Computed values

| formula | space group | method | result |
|---|---|---|---|
| CaYIn | P3m1, trigonal | r²SCAN | unscreened Drude ħω_p 1.64 eV; smallest principal value of unscreened ħω_p 1.58 eV; ħω of the lowest plasmon 11.63 eV; −ε1/ε2 at 633 nm 0.18; opaque-surface solar absorptance α_sol 47 %; visible light transmittance of a 10 nm film 35 % |
| ErOsB2 | Pnma | r²SCAN | unscreened Drude ħω_p 2.00 eV; smallest principal value of unscreened ħω_p 1.78 eV; ħω of the lowest plasmon 20.95 eV; opaque-surface solar absorptance α_sol 52 %; visible light transmittance of a 10 nm film 24 %; bandwidth of hyperbolic dispersion 0.00 eV |
| Hf2CN | P4/mmm, tetragonal | r²SCAN | unscreened Drude ħω_p 6.61 eV; smallest principal value of unscreened ħω_p 6.47 eV; ħω of the lowest plasmon 22.28 eV; −ε1/ε2 at 633 nm 1.0; opaque-surface solar absorptance α_sol 37 %; visible light transmittance of a 10 nm film 66 % |
| Sr3Cu4Si2 | C2/m | r²SCAN | unscreened Drude ħω_p 3.04 eV; smallest principal value of unscreened ħω_p 1.93 eV; ħω of the lowest plasmon 11.94 eV; −ε1/ε2 at 633 nm 0.31; opaque-surface solar absorptance α_sol 44 %; visible light transmittance of a 10 nm film 33 % |
| SrLa3O4Se3 | Amm2, orthorhombic | r²SCAN | unscreened Drude ħω_p 3.12 eV; smallest principal value of unscreened ħω_p 0.18 eV; ħω of the lowest plasmon 3.43 eV; onset of interband transitions 0.84 eV; photon-energy span of the clear window above the plasmon 0.00 eV; opaque-surface solar absorptance α_sol 69 % |
| HfTaPd6 | P63/mmc, hexagonal | r²SCAN | unscreened Drude ħω_p 2.93 eV; smallest principal value of unscreened ħω_p 2.32 eV; ħω of the lowest plasmon 9.68 eV; opaque-surface solar absorptance α_sol 44 %; visible light transmittance of a 10 nm film 9 %; bandwidth of hyperbolic dispersion 0.00 eV |
| Pd8Pt2Sn | C2/m, monoclinic | r²SCAN | unscreened Drude ħω_p 3.97 eV; smallest principal value of unscreened ħω_p 3.63 eV; ħω of the lowest plasmon 22.10 eV; −ε1/ε2 at 633 nm 0.77; opaque-surface solar absorptance α_sol 27 %; visible light transmittance of a 10 nm film 23 % |
| ScZr3Ir2 | Pmc21, orthorhombic | r²SCAN | unscreened Drude ħω_p 2.85 eV; smallest principal value of unscreened ħω_p 2.58 eV; ħω of the lowest plasmon 14.12 eV; opaque-surface solar absorptance α_sol 49 %; visible light transmittance of a 10 nm film 27 %; bandwidth of hyperbolic dispersion 0.00 eV |
| Ti6TaRh5 | Immm, orthorhombic | r²SCAN | unscreened Drude ħω_p 3.67 eV; smallest principal value of unscreened ħω_p 2.90 eV; ħω of the lowest plasmon 12.35 eV; −ε1/ε2 at 633 nm 0.27; opaque-surface solar absorptance α_sol 37 %; visible light transmittance of a 10 nm film 19 % |
| Ca4Au2Ge | R-3m | r²SCAN | unscreened Drude ħω_p 3.17 eV; smallest principal value of unscreened ħω_p 3.12 eV; ħω of the lowest plasmon 11.26 eV; −ε1/ε2 at 633 nm 0.38; opaque-surface solar absorptance α_sol 40 %; visible light transmittance of a 10 nm film 31 % |
| Sr6RhIr | C2/m, monoclinic | r2SCAN+rVV10 | unscreened Drude ħω_p 2.56 eV; smallest principal value of unscreened ħω_p 2.45 eV; ħω of the lowest plasmon 5.79 eV; −ε1/ε2 at 633 nm 0.33; opaque-surface solar absorptance α_sol 48 %; visible light transmittance of a 10 nm film 45 % |
| La3Ga3Al2 | Cmcm, orthorhombic | r²SCAN | unscreened Drude ħω_p 2.23 eV; smallest principal value of unscreened ħω_p 1.87 eV; ħω of the lowest plasmon 12.68 eV; opaque-surface solar absorptance α_sol 46 %; visible light transmittance of a 10 nm film 26 %; bandwidth of hyperbolic dispersion 0.00 eV |